Simulation summary

## SiC (space group F-43m), interstitial F at the C core of the 90° Shockley partial, Burgers vector 1/6⟨112⟩, line along ⟨110⟩, glide plane (111), core structure: glide set, with the double-period reconstruction, one defect per 12.3 Å of line
HSE06 on r²SCAN geometries results
remark: the same calculation in r2SCAN missed its lab check in Si
binding energy to the dislocation (positive if they attract, Fermi level 0.55 eV above the valence band): 2.97 eV
binding energy to the dislocation (positive if they attract, Fermi level 2.23 eV above the valence band): 2.27 eV

## Si (space group #227), interstitial Pd at the perfect screw dislocation, Burgers vector 1/2⟨110⟩, line along ⟨110⟩, core structure: glide set, reconstructed with a double period, one defect per 15.4 Å of line
r2SCAN results
remark: this method missed its lab check
binding energy to the dislocation (positive if they attract, Fermi level 0.21 eV above the valence band): 1.14 eV
binding energy to the dislocation (positive if they attract, Fermi level 0.57 eV above the valence band): 1.14 eV

## GaP (space group #216), Cu interstitial at the Ga-core 30° Shockley partial dislocation, Burgers vector 1/6⟨112⟩, line along ⟨110⟩, glide plane (111), core structure: glide set, with its core atoms paired along the line, one defect per 15.4 Å of line
HSE06 on r²SCAN geometries results
remark: the same calculation in r2SCAN missed its lab check in Si; includes the potential of a charged line, which depends on the cell
binding energy to the dislocation (positive if they attract, charge +1): 0.76 eV
binding energy to the dislocation (positive if they attract, charge -1): 1.37 eV

## Ge (space group #227), Fe interstitial at the 90° Shockley partial dislocation, Burgers vector 1/6⟨112⟩, line along ⟨110⟩, glide plane (111), core structure: glide set, with the double-period reconstruction, one defect per 16.1 Å of line
r2SCAN results
remark: this method missed its lab check in Si
binding energy to the dislocation (positive if they attract, Fermi level 0.02 eV above the valence band): 0.50 eV
binding energy to the dislocation (positive if they attract, Fermi level 0.24 eV above the valence band): 0.72 eV

## GaAs (space group #216), interstitial F at the core of the pure-edge Lomer dislocation with As core atoms, Burgers vector 1/2⟨110⟩, line along ⟨110⟩, glide plane (001), core structure: 5/7 ring, one defect per 16.0 Å of line
r2SCAN results
remark: this method missed its lab check in Si; the clean dislocation would itself be charged; includes the potential of a charged line, which depends on the cell; the crystal between the cell's cores is strongly sheared
binding energy to the dislocation (positive if they attract, charge -1): 1.38 eV